intermediate minimum on the potential energy surface for the gas-phase ligand exchange ScBr₃ + AlH₃ → ScHBr₂ + AlH₂Br, total spin 0, having both the existing and the new bonds by ωB97M-V//ωB97X-D3(BJ) (remark: not checked against measurements) → enthalpy relative to the separated reactants at 298 K -142.8 kJ mol⁻¹
intermediate minimum on the potential energy surface for the gas-phase ligand exchange WOF₄ + Al(CH₃)₃ → WO(CH₃)F₃ + Al(CH₃)₂F, total spin 0, having both the existing and the new bonds by ωB97M-V//ωB97X-D3(BJ) (ωB97X-V for some structures) (remark: not checked against measurements) → enthalpy relative to the separated reactants at 298 K -72.0 kJ mol⁻¹
entrance-channel complex of the gas-phase IrCl(CO)₃ + N₂H₄ → Ir(NH₂NH)(CO)₃ + HCl protolysis, 2S+1 = 1 by ωB97M-V//ωB97X-D3(BJ) (remark: not checked against measurements) → enthalpy relative to the separated reactants at 298 K -29.4 kJ mol⁻¹
reactant complex of the gas-phase reaction HN(CH3)2 + Si(NH2)(OSiH3)3 → NH3 + Si(OSiH3)3(N(CH3)2), singlet; second reactant: a molecular model of an amino group on oxide; surface modeled: silicon oxynitride by r2SCAN-D4//ωB97X-D3(BJ) (remark: not checked against measurements) → enthalpy relative to the separated reactants at 298 K -24.9 kJ mol⁻¹
precursor complex for gas-phase conversion of HfCl₄ and Si(OSiH₃)₃ into HfCl₃ and SiCl(OSiH₃)₃, doublet; second reactant: a molecular model of an E′ centre, which is a threefold Si with an unpaired electron; surface modeled: silica by ωB97M-V//ωB97X-D3(BJ) (remark: not checked against measurements; strong spin-orbit coupling is left out) → enthalpy relative to the separated reactants at 298 K -56.4 kJ mol⁻¹
the reactant complex of the gas-phase reaction Al(CH3)3 + Si(OH)(NH2)3 → Al(OSi(NH2)3)(CH3)2 + CH4, singlet; second reactant: a molecular model of a silanol on nitride; surface modeled: silicon nitride by PBE0-D3(BJ)//ωB97X-D3(BJ) (remark: not checked against measurements) → enthalpy relative to the separated reactants at 298 K -111.1 kJ mol⁻¹
the reactant complex of the gas-phase reaction WF6 + Si(NH2)3 → WF5 + SiF(NH2)3, doublet; second reactant: a molecular model of a K centre, which is a threefold Si with an unpaired electron; surface modeled: silicon nitride by PW6B95-D3(BJ)//ωB97X-D3(BJ) (remark: not checked against measurements; strong spin-orbit coupling is left out) → enthalpy relative to the separated reactants at 298 K -15.3 kJ mol⁻¹
product complex of the gas-phase protolysis Mo(CH2CHCH2)Cp(CO)2 + HCl → MoCpCl(CO)2 + CH3CHCH2, 2S+1 = 1 by r2SCAN-D4//ωB97X-D3(BJ) (remark: not checked against measurements) → enthalpy relative to the separated reactants at 298 K -73.4 kJ mol⁻¹
pre-reaction complex of the gas-phase ligand exchange Nb(CH₃)₃Cl₂ + AlH₃ → NbH(CH₃)₂Cl₂ + AlH₂(CH₃), 2S+1 = 1 by ωB97M-V//ωB97X-D3(BJ) (remark: not checked against measurements) → enthalpy relative to the separated reactants at 298 K -102.5 kJ mol⁻¹
post-reaction complex of the ligand exchange MoF₅ + AlH₃ → MoHF₄ + AlH₂F in the gas phase, multiplicity = 2 by PBE0-D3(BJ)//ωB97X-D3(BJ) (remark: not checked against measurements) → enthalpy relative to the separated reactants at 298 K -258.9 kJ mol⁻¹
the product complex of the gas-phase silylation GaF3 + Si2H6 → Ga(SiH3)F2 + SiH3F, singlet by r2SCAN-D4//ωB97X-D3(BJ) (remark: not checked against measurements) → enthalpy relative to the separated reactants at 298 K -138.2 kJ mol⁻¹
the reactant complex of the gas-phase oxidative addition Ru(CO)3 + H2O → RuH(OH)(CO)3, singlet by r2SCAN-D4//ωB97X-D3(BJ) (remark: not checked against measurements) → enthalpy relative to the separated reactants at 298 K -100.7 kJ mol⁻¹
the reactant complex of the gas-phase oxidative addition RhCl(CO)2 + Si2H6 → Rh(SiH3)2Cl(CO)2, singlet by r2SCAN-D4//ωB97X-D3(BJ) (remark: not checked against measurements) → enthalpy relative to the separated reactants at 298 K -89.5 kJ mol⁻¹
pre-reaction complex of the gas-phase ligand exchange IrCl(CO)₃ + BH₃ → IrH(CO)₃ + BH₂Cl, 2S+1 = 1 by r2SCAN-D4//ωB97X-D3(BJ) (remark: not checked against measurements) → enthalpy relative to the separated reactants at 298 K -45.4 kJ mol⁻¹
pre-reaction complex of the gas-phase ligand exchange ScCl₃ + AlH(CH₃)₂ → ScHCl₂ + Al(CH₃)₂Cl, 2S+1 = 1 by ωB97M-V//ωB97X-D3(BJ) (remark: not checked against measurements) → enthalpy relative to the separated reactants at 298 K -137.7 kJ mol⁻¹
intermediate of the gas-phase reaction Si(OCH3)3(CH2CH2CH3) + Si(NH2)4 → Si(NH2)(OCH3)2(CH2CH2CH3) + Si(NH2)3(OCH3), singlet, with both the old and the new bonds; second reactant: a molecular model of an amino group; surface modeled: silicon nitride by PW6B95-D3(BJ)//ωB97X-D3(BJ) (remark: not checked against measurements) → enthalpy relative to the separated reactants at 298 K 37.2 kJ mol⁻¹